Computed values

alpha-ThSi2-type LaSi<sub>2</sub>, monocrystalline with (111) top facet, current flow along [1-10], zero surface specularity by r2SCAN + a Boltzmann size-effect model (remark: not checked against measurements; its bulk resistivity comes from a calculation that missed its lab check) -> thin-film resistivity at 295 K (5 nm thick) 36.9 μΩ cm, thin-film resistivity at 295 K (10 nm thick) 29.5 μΩ cm, thin-film resistivity at 295 K (20 nm thick) 25.6 μΩ cm
wurtzite Zn0.67Mg0.33O with Zr on 4.17% of the cation sites and compensating vacancies on 4.17% of the cation sites, stress-free, one quasi-random Zn28Mg16Zr2O48 cell, single domain by DFT-PBEsol (remark: the same calculation in r2SCAN+rVV10 missed its lab check) -> piezoelectric constant d33 28.8 pm/V, piezoelectric constant d31 -11.1 pm/V, piezoelectric constant d15 -8.9 pm/V, piezoelectric constant d33,f of a clamped film (along c) 12.66 pm/V
amorphous HfO<sub>2</sub> with 6.7 OH per 100 Å² of surface, reaction [C5H7O2]* + Hf(NEtMe)4 → NEtMe* + [C5H7O2]Hf(NEtMe)3* (Hf(NEtMe)4 = tetrakis(ethylmethylamido)hafnium) at a full inhibitor layer of acetylacetone (enol) (bound by Hacac + OH* → C5H7O2* + H2O; 3.3 per nm²), at a gas pressure of 10 Pa, in a 1.19 nm² simulation cell by transition-state theory on rev-vdW-DF2//r2SCAN+rVV10 (remark: not checked against measurements; a higher saddle may lie on the way; a product has no bond to the surface, and might desorb; an unconfirmed saddle; crowded by its periodic images; one patch of a glass that a learned potential made; with estimated vibrations) -> log10 of the net rate per site in s⁻¹, ignoring competing reactions (150 °C) -30.7, log10 of the net rate per site in s⁻¹, ignoring competing reactions (250 °C) -26.2, log10 of the net rate per site in s⁻¹, ignoring competing reactions (350 °C) -23.1
a-InGaZnO<sub>4</sub> functionalized with OH at 6.9 groups/nm², surface Ga atom (bonded to 3 O, and to O of the adsorbate; 1.1 Å below the adsorbate-free surface's top heavy atom) beside the adsorbed product of the step O-GaEt2* + H2O → O-GaEt(OH)* + C2H6 (earlier: GaEt3 binds at O-H and loses Et as C2H6), adsorption density 0.86 nm⁻² by HSE06 ΔSCF on r2SCAN+rVV10 geometries (remark: its lab check passed, but had no case like this; one small patch, and a learned potential made the glass; the surface is metastable, as it has a lower form; its calibration, in a metal, may not carry over; the product may have lower forms) -> core-level Ga 2p3/2 binding energy (from the vacuum level of the adsorbate-free surface, calibrated to one measured line) 1122.69 eV
an isolated pair of neutral Mg and Co atoms, lowest electronic state found, spin-unrestricted by scalar-relativistic r2SCAN -> expectation value of S² (1.6 Å apart) 1.29, expectation value of S² (1.8 Å apart) 3.81, expectation value of S² (2 Å apart) 3.82, expectation value of S² (2.2 Å apart) 3.83
alpha′-Ag<sub>3</sub>In by RPBE (remark: not checked against measurements) -> ballistic conductance per area (across the (001) plane) 0.756 ×10¹⁵ S/m², ballistic conductance per area (across the (110) plane) 0.810 ×10¹⁵ S/m², ballistic conductance per area (across the (111) plane) 0.804 ×10¹⁵ S/m², ballistic conductance per area (mean over all planes) 0.790 ×10¹⁵ S/m²
interstitial C in the subsurface of Si-terminated C54-TiSi<sub>2</sub>(111), axes a < b < c, 1.5 C atoms/nm², most stable site up to 2.15 Å deep by rev-vdW-DF2 (remark: this method missed its lab check on pure metals; the clean surface is partly reconstructed; a host atom moved far off its site) -> absorption energy (C taken from gaseous CH4 minus 2 H2, negative if exothermic) 2.34 eV
fluorine-terminated (101) surface of α-cristobalite SiO<sub>2</sub> with 4.9 F atoms/nm², Zr atom (bonded to 4 Cl, and to F of the surface) of intact adsorbed ZrCl4, adsorption density 0.61 nm⁻² by r2SCAN ΔSCF on r2SCAN+rVV10 geometries (remark: its lab check passed, but had no case like this; its calibration, in a metal, may not carry over; less sure for a transition metal in a compound) -> core-level Zr 3d5/2 binding energy (from the vacuum level of the adsorbate-free surface, calibrated to one measured line) 188.77 eV
CH<sub>3</sub>N(C)CH<sub>2</sub> on Mo(110) by rev-vdW-DF2 -> shortest bond from adsorbate C to surface Mo 2.05 Å, shortest bond from adsorbate N to surface Mo 2.16 Å, shortest bond from adsorbate H to surface Mo 2.16 Å, longest C-N bond length within the adsorbate 1.47 Å, longest C-H bond length within the adsorbate 1.14 Å
α-AlF<sub>3</sub>(01-12) at its fivefold-coordinated site, reaction Al* + 3 F* + 3 HBr(g) → Al vacancy + AlBr3(g) + 3 HF(g) at a top Al atom (originally bonded to 5 F), 1.92 nm^2 surface supercell by HSE06-D3(BJ)//r2SCAN+rVV10 (remark: r2SCAN+rVV10 missed its lab check on which materials etch) -> overall reaction energy per atom removed 5.62 eV
the gas-phase reaction SiCl(CH3)3 + Si(NH2)4 → Si(CH3)3(NHSi(NH2)3) + HCl, second reactant: a molecular model of an amino group; surface modeled: silicon nitride by transition-state theory with Eckart tunneling on ωB97M-V//ωB97X-D3(BJ) (remark: not checked against measurements) -> log10 of the rate constant in cm³ molecule⁻¹ s⁻¹ (100 °C, high-pressure limit) -25.7, log10 of the rate constant in cm³ molecule⁻¹ s⁻¹ (200 °C, high-pressure limit) -23.6, log10 of the rate constant in cm³ molecule⁻¹ s⁻¹ (300 °C, high-pressure limit) -22.1, log10 of the rate constant in cm³ molecule⁻¹ s⁻¹ (400 °C, high-pressure limit) -21.1
Pca2₁ Hf<sub>0.5</sub>Zr<sub>0.5</sub>O<sub>2</sub> with 6.25% Sc on cation sites, compensated by vacancies on 1.56% of O sites, (001) thin film under -2% biaxial strain, one quasirandom Hf<sub>15</sub>Zr<sub>15</sub>Sc<sub>2</sub>O<sub>63</sub> supercell by DFT-PBEsol (remark: not checked against measurements) -> lattice constant a 5.128 Å, lattice constant b 4.933 Å, lattice constant c 5.136 Å